Simulation summary

According to LAK on r²SCAN geometries, an O atom (bonded to 2 In and 2 Zn; 2.77 Å from the defect) at an O vacancy holding one H (charge -1; as H on metal; the missing O was bonded to 2 In, 1 Ga and 1 Zn; nearest metals Zn at 2.1 Å, Ga at 2.2 Å, In at 2.6 Å, Ga at 3.2 Å and In at 3.2 Å) in InGaZnO$_4$ in a low-density amorphous state at 4.75 g/cm³ (remark: such values missed their lab check; a learned potential made the glass; it may ionize in a larger cell; metals trap two of the electrons, and in HSE06 such forms are almost never as stable as charge +1; includes a lasting rearrangement of the glass; the sign means little, as η is near 1) has a ¹⁷O quadrupole coupling constant (C_Q) of 3.67 MHz.